DFT results

We ran PBEsol ΔSCF on r2SCAN+rVV10 geometries on a surface Zn atom (bonded to 3 O, and to O of the adsorbate; 1.3 Å below the adsorbate-free surface's top heavy atom) beside intact adsorbed MeOH on ZnO(0001) (wurtzite, hydroxylated, 5.6 bridging OH/nm²) (areal coverage of 0.92 per square nanometer) (remark: the slab has an unscreened polarization field; the slab's own field lowers the top's lines by roughly 0.2 eV against the substrate's; a bond of the surface opens) and found that its ΔBE(Zn 2p3/2) vs. the substrate peak is 0.50 eV. We ran PBEsol ΔSCF on r2SCAN+rVV10 geometries on a surface Zn atom (bonded to 4 O; 3.5 Å below the adsorbate-free surface's top heavy atom; one of 2 alike) beside reacted AlEt3 (split into C4H10Al (on O) and C2H5 (on Ga)) on amorphous InGaZnO₄ with a surface OH density of 6.9 nm⁻² (areal coverage of 0.86 per square nanometer) (remark: its lab check passed, but had no case like this; one small patch, and a learned potential made the glass; the surface is metastable, as it has a lower form; other products may be lower) and found that its ΔBE(Zn 2p3/2) vs. the substrate peak is 0.21 eV.